Computed values

amorphous InGaZnO_x (In/Ga/Zn molar ratio 1/4/1), O vacancy (charge +1; the missing O was bonded to 2 Ga; nearest metals Ga at 1.9 Å, Ga at 2.4 Å, Zn at 2.7 Å, Ga at 2.9 Å and Zn at 3.0 Å) by LAK on r²SCAN geometries (remark: not checked against measurements; a learned potential made the glass; this form is never the stable one in HSE06) => standard deviation of the full EPR spectrum due to In, Ga and H hyperfine splittings 101.9 mT, overall ESR hyperfine broadening from In, Ga and H nuclei (standard deviation σ, single dominant nucleus excluded) 14.1 mT, unpaired-spin participation ratio relative to the cell size (about 170 atoms) 0.032
wurtzite Al0.67Sc0.33N alloyed with In at 12.5% of the cation sites, zero external stress, random alloy modelled by one Al26Sc16In6N48 SQS by r²SCAN+rVV10 => average Born dynamical charge of Al transverse to the c axis 2.66 e, average Born effective charge of Al, ∥ c 2.73 e, average Born dynamical charge of Sc transverse to the c axis 3.00 e, average Born effective charge of Sc, ∥ c 3.29 e, average Born dynamical charge of In transverse to the c axis 2.71 e, average Born effective charge of In, ∥ c 3.02 e
sellaite (MgF2), B at an interstitial site by DFT-r2SCAN => Bader charge of the B atom in charge state +3 2.53 e, Bader charge of the B atom in charge state +2 1.75 e, Bader charge of the B atom in charge state +1 1.02 e, Bader charge of the B atom in charge state 0 0.13 e, Bader charge of the B atom in charge state -1 -0.62 e
OH-terminated m-HfO2(001) (7.6 bridging OH nm⁻²), Sn atom (in C6H18N3Sn; bonded to 3 N, and to 3 O of the surface) of the adsorbed product of the step O-H* + Sn(NMe2)4 → O-Sn(NMe2)3* + HNMe2, adsorption density 0.95 nm⁻² by r²SCAN ΔSCF on r²SCAN+rVV10 geometries (remark: not checked against measurements; the product may have lower forms) => core-level Sn 3d5/2 binding-energy shift (relative to Sn bonded to 4 N in gaseous Sn(NMe2)4) -0.39 eV, initial-state part of the Sn 3d5/2 shift (relative to Sn bonded to 4 N in gaseous Sn(NMe2)4) 0.54 eV, final-state (screening) part of the Sn 3d5/2 shift (relative to Sn bonded to 4 N in gaseous Sn(NMe2)4) -0.93 eV